Simulation summary

Formula  System  Functional  Remark  Isotropic ²⁷Al hyperfine coupling a [MHz]  Axial ²⁷Al hyperfine coupling b (A∥ = a + 2b) [MHz]
w-aluminium nitride  complex formed by a B-on-Al substitution and a C-on-N substitution, charge +2, spin 1/2, about Cs symmetry, nucleus: Al with 4 N at 1.88 to 1.93 Å, 4.97 Å from the atom with the most spin, mean of 2 alike  PBEsol on HSE06 geometries  the isotropic part lacks core polarization  5.42  0.63
theta-aluminum(III) oxide  complex formed by a Mg-on-Al substitution and a N-on-O substitution, charge +1, spin 1/2, on the O site with 3 Al at a mean 1.83 Å and the Al site with 6 O at a mean 1.93 Å, about C1 symmetry, nucleus: Al with 5 O at 1.87 to 1.93 Å and 1 N at 2.10 Å, 2.1 Å from the atom with the most spin  PBEsol on HSE06 geometries  the isotropic part lacks core polarization  -11.3  1.15